Simulation summary

Task: estimate the DFT-r2SCAN result for Zr2CoRhSb2 (space group Pm, No. 6).
Answer: Zr 4d electron count per atom (filled states) 3.1, occupied Zr 4d band center relative to the valence band maximum -2.09 eV, Co 3d electron count per atom (filled states) 8.0, occupied Co 3d band center relative to the valence band maximum -1.29 eV, Rh 4d electron count per atom (filled states) 8.4 and occupied Rh 4d band center relative to the valence band maximum -2.69 eV

Task: estimate the DFT-r2SCAN result for La2Cu3Si (space group Fmmm).
Answer: Si 3p electron count per atom (filled states) 3.3 and Si 3p-band center vs. EF (occupied states) -2.23 eV

Q: What does DFT-r2SCAN give for Ag9Ge2O8I (space group C2/m)?
A: The O 2p electron count per atom (filled states) is 5.1, the O 2p-band center vs. EF (occupied states) is -3.85 eV, the I 5p electron count per atom (filled states) is 5.5 and the I 5p-band center vs. EF (occupied states) is -1.92 eV.

Q: What does DFT-r2SCAN give for FePd6Bi (space group Fm-3m, No. 225)?
A: The Bi 6p electron count per atom (filled states) is 2.9 and the Bi 6p-band center vs. EF (occupied states) is -5.13 eV.

Q: What does DFT-r2SCAN give for Zr4CO (space group Pnc2, No. 30)?
A: The Zr 4d electron count per atom (filled states) is 2.9, the Zr 4d-band center vs. EF (occupied states) is -1.92 eV, the C 2p electron count per atom (filled states) is 3.3, the C 2p-band center vs. EF (occupied states) is -3.24 eV, the O 2p electron count per atom (filled states) is 4.8 and the O 2p-band center vs. EF (occupied states) is -6.78 eV.

Q: What does DFT-r2SCAN give for DyIr2B2 (space group Fddd, No. 70)?
A: The Dy 5d electron count per atom (filled states) is 1.9, the Dy 5d-band center vs. EF (occupied states) is -3.51 eV, the Ir 5d electron count per atom (filled states) is 7.8, the Ir 5d-band center vs. EF (occupied states) is -4.22 eV, the B 2p electron count per atom (filled states) is 2.5 and the B 2p-band center vs. EF (occupied states) is -4.67 eV.

Q: What does r2SCAN+rVV10 give for C5H4N4O (space group C2/c, No. 15)?
A: The C 2p electron count per atom (filled states) is 2.7, the occupied C 2p band center relative to the valence band maximum is -5.09 eV, the H 1s electron count per atom (filled states) is 0.6, the occupied H 1s band center relative to the valence band maximum is -6.22 eV, the O 2p electron count per atom (filled states) is 4.6 and the occupied O 2p band center relative to the valence band maximum is -4.22 eV.

Task: estimate the r2SCAN+rVV10 result for CsHgCl3 (space group P3_2, No. 145).
Answer: Cs 5p electron count per atom (filled states) 6.0, occupied Cs 5p band center relative to the valence band maximum -6.61 eV, Hg 5d electron count per atom (filled states) 9.9, occupied Hg 5d band center relative to the valence band maximum -5.64 eV, Cl 3p electron count per atom (filled states) 5.6 and occupied Cl 3p band center relative to the valence band maximum -1.77 eV

Task: estimate the r2SCAN+rVV10 result for Sb2PoSe2 (space group R3m, No. 160).
Answer: Sb 5s electron count per atom (filled states) 1.9, occupied Sb 5s band center relative to the valence band maximum -8.64 eV, Sb 5p electron count per atom (filled states) 2.6, Po 6p electron count per atom (filled states) 4.0, occupied Po 6p band center relative to the valence band maximum -2.65 eV and Se 4p electron count per atom (filled states) 4.5

Task: estimate the r2SCAN+rVV10 result for BiPtTe (space group P2_13, No. 198).
Answer: Bi 6s electron count per atom (filled states) 1.9, Bi 6s-band center vs. EF (occupied states) -11.30 eV, Bi 6p electron count per atom (filled states) 3.0, Bi 6p-band center vs. EF (occupied states) -3.73 eV, Pt 5d electron count per atom (filled states) 9.0 and Pt 5d-band center vs. EF (occupied states) -3.79 eV

Q: What does DFT-r2SCAN give for Ni5Pt2 (space group C2/m, No. 12)?
A: The Ni 3d electron count per atom (filled states) is 8.8, the Ni 3d-band center vs. EF (occupied states) is -2.20 eV, the Pt 5d electron count per atom (filled states) is 9.0 and the Pt 5d-band center vs. EF (occupied states) is -3.95 eV.

Task: estimate the r2SCAN+rVV10 result for (N2H6)Cl2 (space group Pa-3, No. 205).
Answer: N 2p electron count per atom (filled states) 3.7, occupied N 2p band center relative to the valence band maximum -7.64 eV, H 1s electron count per atom (filled states) 0.4, occupied H 1s band center relative to the valence band maximum -7.15 eV, Cl 3p electron count per atom (filled states) 5.7 and occupied Cl 3p band center relative to the valence band maximum -0.65 eV